Simulation summary

At the rev-vdW-DF2 level, Cr2PbSiO6 [P4mm] shows an E_f of -1.62 eV per atom. At the PET-MAD-S 1.6+D3(BJ) (machine-learned potential) level, Ga2SeS [P-6m2] shows an E_f of -0.76 eV per atom. At the DFT-PBE level, Co3ScC [Pm-3m] shows an E_f of -0.32 eV per atom. According to PET-OMat-S (machine-learned potential), TiAg3Al8 [C222] has an E_f of 0.06 eV per atom. At the DFT-PBEsol level, Sn2Cu3Ag3 [Amm2] shows an E_f of 0.02 eV per atom. According to DFT-PBE, Fe4ErGe2 [Pnnm] has an E_f of -0.32 eV per atom. According to PET-OMat-S (machine-learned potential), PdCoGeSi [Pmm2] has an E_f of -0.29 eV per atom. According to DFT-PBE, Sr2ZrRuO6 [P4/mmm] has an E_f of -2.54 eV per atom. At the rev-vdW-DF2 level, ReTa2NbS8 [P3m1] shows an E_f of -1.01 eV per atom. According to DFT (r2SCAN), Sn3GeO8 [Pmmm] has an E_f of -1.84 eV per atom. At the DFT-PBEsol level, Pt3SrO6 [Cmmm] shows an E_f of -1.08 eV per atom. According to DFT (r2SCAN), BST50 [Amm2] has an E_f of -3.43 eV per atom.